Crystal; Symmetry; Case; Functional; Remark; Result; expt.
Sr2CdPuO6; P21/c; -; r2SCAN+U; -; abs(m_spin) on Pu (SOC) 0.03 Bohr magnetons; -
CrLuO2; No. 13; -; r2SCAN + SOC; -; "orbital moment of Cr for c-axis magnetisation -0.017 Bohr magnetons; μ_orb of Cr (spins ∥ b) -0.016 Bohr magnetons"; -
SrMg2P2O8; No. 147; at 300 K; r2SCAN; -; "four-phonon scattering as a percentage of all scattering of heat-carrying phonons 11; tunnelling contribution as a percentage of thermal conductivity 15"; -
YIrO5; C2/c; (110) surface, ending in half a plane of O over O and O; r2SCAN; -; E_vac − EF 6.7 eV; -
single-layer Bi2Se3/RhTe2 interface; -; -; r2SCAN+rVV10; -; E_vac(with sheet) − E_vac(without sheet) -0.111 eV; -
AlVO4; P-1; Si on V's site, site 2i at 0.2 0.1 0.84, in the growth that favours it most; r2SCAN with HSE06 band edges; further charges may be stable; "defect formation energy ΔHD,q (q = 0, EF = EV) 1.61 eV; defect formation energy ΔHD,q (q = -1, EF = EV) 3.50 eV"; -
bcc Na; -; -; rVV10; -; bulk modulus B0 9 GPa; bulk modulus 6.3 GPa (293 K)
IrRb2Br2F4; No. 139; -; r2SCAN; -; "abs(CQ) for Ir 814 MHz; highest-frequency Ir NQR line 407 MHz"; -
AlAu2Mg; No. 123; -; r2SCAN; -; "main component Vzz of the EFG tensor at Au -4.52 ×10²¹ V/m²; Au-site field-gradient asymmetry parameter 0.08"; -
Cu2HgSiSe3S; Cm; -; GW (G0W0 from r2SCAN); -; "calculated min. direct gap 0.94 eV; calculated energy gap including spin-orbit interaction 0.93 eV; calculated minimum direct band gap with spin-orbit coupling 0.93 eV"; -
Ag2AuZn4; Cmmm; -; r2SCAN; -; "main component Vzz of the EFG tensor at Au -6.84 ×10²¹ V/m²; Au-site field-gradient asymmetry parameter 0.06; abs(CQ) for Au 90.4 MHz; highest-frequency Au NQR line 45.2 MHz"; -
Ir2MnTi; No. 123; -; r2SCAN + SOC; -; "magnetocrystalline anisotropy energy per unit volume 0.10 MJ/m³; MAE 0.036 meV per magnetic atom"; -
Zr3NiIr2Al3; P-62m; 193Ir Mössbauer spectrum; r2SCAN; -; "Mössbauer quadrupole splitting of iridium 6.74 mm/s; main component Vzz of the EFG tensor at Ir 43.7 ×10²¹ V/m²; Ir-site field-gradient asymmetry parameter 0.00"; -
Ti3Fe8Pt; P3m1; -; r2SCAN + SOC; -; "magnetocrystalline anisotropy energy per unit volume -1.88 MJ/m³; MAE -0.23 meV per magnetic atom"; -
MgAl2Te2Se2; P1; -; r2SCAN+rVV10 and r2SCAN; -; electron-polaron mass m_pol 0.49 m0; -
AgAu2Zn2; P4/mbm; -; r2SCAN; -; "main component Vzz of the EFG tensor at Au 7.89 ×10²¹ V/m²; Au-site field-gradient asymmetry parameter 0.01; abs(CQ) for Au 104 MHz; highest-frequency Au NQR line 52.2 MHz"; -
zinc-blende GeSi; F-43m; Sr on Ge's site; DD-RSH-CAM; -; "(-/0) acceptor level above the valence band 0.33 eV; (-/0) acceptor level below the conduction band 0.68 eV"; -
rhombohedral perovskite AlLaO3; -; Vac_Al-Mg_Al associate; r2SCAN; a level of Mg_Al–v_Al may be missing; "metastable (2-/-) double acceptor level above the valence band 0.59 eV; metastable (3-/2-) triple acceptor level above the valence band 0.54 eV; metastable (4-/3-) transition level above the valence band 0.81 eV"; -
Pt4YSr; No. 216; -; r2SCAN; -; "main component Vzz of the EFG tensor at Pt -24.0 ×10²¹ V/m²; Pt-site field-gradient asymmetry parameter 0.00"; -
Zn2Au2Sc3; No. 65; Mössbauer hyperfine parameters of 197Au; r2SCAN; -; "Mössbauer quadrupole splitting of gold 1.64 mm/s; main component Vzz of the EFG tensor at Au 15.4 ×10²¹ V/m²; Au-site field-gradient asymmetry parameter 0.05"; -
Au2PtSr8N; No. 10; -; r2SCAN; -; "main component Vzz of the EFG tensor at Au -1.73 ×10²¹ V/m²; Au-site field-gradient asymmetry parameter 0.18; abs(CQ) for Au 22.9 MHz; highest-frequency Au NQR line 11.5 MHz"; -
orthorhombic SnCaO3; -; Al_Sn defect, in the growth that favours it most; r2SCAN with HSE06 band edges; -; defect formation energy at mid-gap 1.31 eV; -
Ga5FeTi; No. 123; -; r2SCAN + SOC; -; orbital moment of Fe for c-axis magnetisation 0.046 Bohr magnetons; -
Ni3Co3Cr2; No. 47; -; r2SCAN + SOC; -; "magnetocrystalline anisotropy energy per unit volume 0.38 MJ/m³; MAE 0.042 meV per magnetic atom"; -